First-principles data

Calculations on amorphous As26Te40Se34 with r2SCAN with HSE06's shift (remark: a learned potential made the glass; this method failed a lab check: Tauc gap, between like materials) yield a theoretical Tauc optical gap of 0.864 eV. Calculations on amorphous Si0.14Te0.24Se0.18S0.44 with r2SCAN+rVV10 (remark: a learned potential made the glass) yield a mass density ρm of 3.530 g/cm3, a tensile modulus of 15.2 GPa, an average number of nearest neighbors per atom of 2.36, an average bond length d_avg of 2.331 Å and a formation energy relative to the pure elements of -0.187 eV atom⁻¹. With r2SCAN+rVV10, we obtain for amorphous Ge0.25As0.45Se0.3 (remark: a learned potential made the glass) a mass density ρm of 4.703 g/cm3, a tensile modulus of 29.3 GPa, an average number of nearest neighbors per atom of 2.95, an average bond length d_avg of 2.453 Å and a formation energy relative to the pure elements of -0.0220 eV atom⁻¹. With r2SCAN with HSE06's shift, we obtain for amorphous Sn46Zn35W19 oxide (remark: a learned potential made the glass) a theoretical Tauc optical gap of 3.20 eV and a refractive index at 633 nm of 2.054.